DFT results

rMS-RPBEl gives rhombohedral BaPdZnAl in R3m, no. 160 an E_form of -0.5 eV atom⁻¹.
HSE06 hybrid DFT predicts that monoclinic HgIn2Te2Se2 in P2, no. 3 has an E_form of -0.5 eV atom⁻¹.
DFT (PBEsol) gives orthorhombic Rb3TaTe2Po2 in Fmm2, no. 42 an E_form of -0.6 eV atom⁻¹.
OFR2 gives orthorhombic NiCu5Sn2 in Amm2, no. 38 (remark: doubtful: it includes the strain energy of another functional's geometry) an E_form of 0.0 eV atom⁻¹.
SCAN predicts that trigonal Mo3TiC2Sn2 in P3m1, no. 156 (remark: doubtful: it includes the strain energy of another functional's geometry) has an E_form of -0.2 eV atom⁻¹.
DFT (PBEsol) predicts that trigonal CaAl2C2 in P-3m1, no. 164 has an E_form of -0.3 eV atom⁻¹.
DFT (PBEsol) gives tetragonal CaYIr2 in P4/mmm, no. 123 an E_form of -0.4 eV atom⁻¹.
SevenNet-0 (machine-learned potential) gives LaTlO3 in P63/mmc an E_form of -2.1 eV atom⁻¹.
r2SCAN meta-GGA gives rhombohedral LiBiSSe in R3m, no. 160 an E_form of -0.8 eV atom⁻¹.
HSE06 hybrid DFT gives MgPtSi in F-43m an E_form of -0.6 eV atom⁻¹.
WC gives cubic Sc3AlO in Pm-3m, no. 221 an E_form of -1.5 eV atom⁻¹.
DFT-LDA predicts that In4GaSb5 in I-4 (remark: doubtful: it includes the strain energy of another functional's geometry) has an E_form of -0.1 eV atom⁻¹.